DFT-PBE gives ordered Mg₀.₅Zn₀.₅Se (space group Pmc2₁) a mh* (harmonic average over directions) of 0.391 m₀, a Voigt–Reuss–Hill shear modulus of 19.76 GPa, a Young's modulus (Voigt–Reuss–Hill average) of 52.43 GPa, a VRH Poisson's ratio of 0.327 and a longitudinal sound velocity vl (polycrystalline) of 4.344 km/s.